DFT results

| formula | space group | method | remark | InS–InTe mixing energy (Pnnm endmembers as reference) [meV/atom] |
|---|---|---|---|---|
| In2TeS | Pmn21 | DFT (PBEsol) | doubtful: the cell and its end members may not have kept one structure | 45.43 |